Calculations on rutile nickel fluoride (P4₂/mnm, no. 136) with PBE yield a calculated band gap of 1.40 eV. Measurements on it find a band gap of 9.0 eV. Calculations on HfPtSi (F4̄3m, no. 216) (+3% uniaxial deformation along [001]) with HSE06@PBE yield a calculated band gap of 1.36 eV.